Computed values

a-InGaZnO₄, In atom (neighbours O at 2.11, 2.16, 2.22 and 2.27 Å; nearest metal In at 3.14 Å; 2.07 Å from the defect) with the most spin in its sphere at an O vacancy (charge +1; the missing O was bonded to 2 In and 2 Zn; nearest metals In at 2.1 Å, Zn at 2.4 Å, In at 2.4 Å, Zn at 2.8 Å and Zn at 3.8 Å) by LAK on r²SCAN geometries (remark: not checked against measurements; a learned potential made the glass; it may ionize in a larger cell; the isotropic part lacks core polarization; this form is never the stable one in HSE06) -> isotropic hyperfine parameter a for In-115 4455 MHz, A_min(¹¹⁵In) (hyperfine principal value of smallest magnitude) 4401 MHz, principal value of A(¹¹⁵In) with the second-largest magnitude 4407 MHz, ¹¹⁵In A-tensor principal value (largest by absolute value) 4557 MHz
splitting of Si(OH)₃-Cl at the Si-Cl bond by F⁻ under aqueous conditions, 1 M etchant, 3 more waters treated explicitly, associative channel by ωB97M-V/C-PCM//B3LYP-D4 (remark: this method missed its lab check) -> activation free energy at 25 °C (largest rise from the reactants or any earlier minimum) 22.3 kJ/mol, log10 of the per-bond transition state theory rate in s⁻¹ at 25 °C in 1 M etchant 8.9
solid Nb(C5Me5)(C7H7) (C7H7 has SMILES C1=CC=C[CH-]C=C1), molecular crystal, space group Pnma, 4 formula units per primitive cell, hypothetical packing copied from the Ta analogue, an ordered model of a disordered crystal by PBE0-D4//rev-vdW-DF2 (remark: the same calculation in rev-vdW-DF2 missed its lab check on differences between like compounds) -> static-lattice sublimation energy 94.0 kJ/mol, enthalpy of sublimation at 298 K, estimated as the static sublimation energy minus 2RT 89.1 kJ/mol, D4 dispersion contribution to the static sublimation energy 104.3 kJ/mol
CuAu-type In₀.₅Ga₀.₅As, copper substitutional on gallium, chemically ordered alloy, most stable configuration at every charge state by HSE06 (remark: not checked against measurements) -> relaxation volume for q = -1, EF at the VBM -5.3 Å³, relaxation volume in charge state -1 with the Fermi level at the conduction band minimum -22.0 Å³, strain derivative of the defect formation energy, dE_f/dε, for biaxial tension in the (001) plane, q = -1, EF at the VBM -4 meV/%, slope of defect formation energy vs. tensile strain, uniaxial stress loading along tetragonal [100], charge -1, Fermi level at VBM -2 meV/%
gas-phase fragmentation of RuBr⁺ to Br⁺ and neutral Ru by ωB97M-V//ωB97X-D3(BJ) (remark: not checked against measurements; includes a large, rough spin-orbit shift; an atom's spin-orbit lowering may be too small) -> dissociation energy at 0 K 6.87 eV
rearranged GeBrI₃⁺ → GeBrI₂⁺ + I (gas phase) by ωB97M-V//ωB97X-D3(BJ) (remark: not checked against measurements) -> dissociation energy at 0 K 0.75 eV
ScAl7N8 (Cm), Ti on Al's site, an ordered alloy, on the 2a site with 4 N neighbours at a mean 1.91 Å by HSE06 (remark: this method missed its lab check on levels) -> E_ZPL (hole capture, initial charge 0) 3.48 eV, E_rel (h⁺ capture at q = 0) 0.82 eV, mean phonon energy Eph for capture of a hole by the 0 charge state 81 meV, Huang–Rhys factor S (lower bound, hole capture, q = 0) 10.1, classical energy barrier for hole capture by multiphonon emission at charge 0 2.16 eV, PL peak position for radiative hole capture by the 0 charge state 2.66 eV
Al3Ni (Pnma), Ni vacancy by RPBE (remark: the same calculation in r2SCAN missed its lab check on diffusion in compounds) -> E_f,eff (300 °C, stoichiometric composition) 0.97 eV
clean Ru(0001), reaction Ru(dmbd)(CO)3 → C9H9O3Ru* + H* (by C-H scission; Ru(dmbd)(CO)3 = tricarbonyl(2,3-dimethylbutadiene)ruthenium) at a full inhibitor layer of bis(dimethylamino)dimethylsilane (bound by SiMe2(NMe2)2 → SiC6H17N2* + ½ H2; 1.9 per nm²), 1.57 nm² periodic slab model by r²SCAN+rVV10 (remark: not checked against measurements; the inhibitors move aside, over an unknown barrier) -> ΔE_rxn (separated reactants → adsorbed products) -0.25 eV
TaSi₂ (tantalum disilicide) (P6₂22), indium on the silicon sublattice at the (0001) stacking fault, one half-crystal displaced by 1/6[2-1-10] relative to the other by r²SCAN (remark: not checked against measurements) -> E_seg at the site nearest the fault plane, negative for binding -0.082 eV, segregation energy at the lowest-energy site near the fault (negative = bound) -0.163 eV, change in fault energy per 1% of sites, estimated for a dilute random solid solution 5.3 mJ/m²
amorphous Ta₂N with one added Y atom, starting positions at the largest voids, after relaxation, mean over sites by r²SCAN (remark: this method missed its lab check; a learned potential made the glass; other atoms move most in some hops; some hops don't start from their lowest state; the glass settled further at some sites; single hops understate the barrier to diffusion) -> single-hop diffusion barrier, easiest hop 2.61 eV, saddle-point solution energy of the lowest-barrier hop vs. bulk Y 2.78 eV
sinoite (disilicon dinitride oxide), nitrogen antisite on the oxygen site, charge state -1 by r²SCAN -> Bader atomic charge at a single N site (distance to defect centre: 0.0 Å) -2.23 e, 2-atom average of the Si net atomic charge (Bader) at 1.6 Å from the defect center 3.08 e, 4-atom average of the N net atomic charge (Bader) at 2.8 Å from the defect center -2.31 e, 2-atom average of the N net atomic charge (Bader) at 2.9 Å from the defect center -2.31 e, 2-atom average of the Si net atomic charge (Bader) at 3.3 Å from the defect center 3.12 e, Bader atomic charge at a single O site (distance to defect centre: 3.4 Å) -1.64 e
a-AlF₃, reaction Al* + 3 F* + 2 C2H6(g) → Al vacancy + AlF(C2H5)2(g) + 2 HF(g) at a top Al atom (originally bonded to 5 F), in-plane supercell area: 1.39 nm2 by ωB97M-V//r²SCAN+rVV10 (remark: r2SCAN+rVV10 missed its lab check on which materials etch; one site of one small amorphous model) -> energy change of the overall reaction per etched atom 8.08 eV
monoclinic hafnia, atom: O with 3 Hf at 2.04 to 2.14 Å by r²SCAN ΔSCF (remark: such values missed their lab check) -> O 1s BE shift referenced to the mean over O sites in the pristine host -0.24 eV
methylated amorphous SiO2 (a model of SiOCH), with 2.8 Si-CH3 and 1.4 OH per nm², reaction C4H12NSi* + NH3 → C4H14N2Si + H* at a full inhibitor layer of bis(dimethylamino)dimethylsilane (bound by SiMe2(NMe2)2 + H* → SiC4H12N* + C2H7N; 0.7 per nm²), 1.45 nm² cell, gas at 10 Pa by transition-state theory on r²SCAN+rVV10 (remark: this method missed its lab check on layers' densities and losses; one patch of a glass that a learned potential made; the slab may have a lower form) -> lg(r_net / s⁻¹) per site, competing pathways excluded, T = 150 °C -14.5, lg(r_net / s⁻¹) per site, competing pathways excluded, T = 250 °C -11.7, lg(r_net / s⁻¹) per site, competing pathways excluded, T = 350 °C -9.8, lg(r_net / s⁻¹) per site, competing pathways excluded, T = 450 °C -8.4
ion-pair dissociation of gaseous Se(SH) into Se⁺ and SH⁻ by electron impact by r²SCAN-D4//ωB97X-D3(BJ) (remark: not checked against measurements) -> thermodynamic energy threshold E_thr at 0 K 10.43 eV